Computed values

Ba3CaSi2O8 (P-3m1) by r²SCAN => modulus of elasticity in shear 52.4 GPa, E-modulus 132 GPa, Poisson's coefficient ν 0.26, ρ_calc 4.95 g/cm³, incompressibility K 90.9 GPa, universal anisotropy 0.42
K3FeSe3 (P21/c) by r²SCAN+rVV10 => C44 8.5 GPa, C55 10.5 GPa, C66 8.2 GPa, C15 4.2 GPa, C25 -0.5 GPa, C35 3.4 GPa
hexagonal ThCd₃ (P6₃/mmc) by r²SCAN => C11 94.5 GPa, C12 70.6 GPa, C13 51.4 GPa, C33 124 GPa, C44 26.2 GPa
tetragonal Sr₂MnO₃Cl (P4/nmm) by r²SCAN+U => calculated band gap in the semiconducting spin channel 3.65 eV
rhombohedral Cr₅Al₈ (R3m) by r²SCAN => net spin moment 0.14 Bohr magnetons per atom
trigonal Rb₃CeU₂O₉ (P3m1) by r²SCAN+U => net spin moment 0.07 Bohr magnetons per atom
tetragonal Tm₂MgGe₂ (P4/mbm) by r²SCAN => bulk modulus K 83 GPa
hexagonal Rb₄Na₂BiSb (P6̄m2) by r²SCAN+rVV10 shifted to the HSE06 gap => calculated excess of the optical onset over the energy gap 0.26 eV, absorption threshold for vertical transitions at α = 10 μm⁻¹ 1.87 eV, 589 nm absorption coefficient due to k-conserving transitions 30 per μm, ideal solar cell efficiency for a 0.5 μm thick absorber with direct absorption only 15.5 %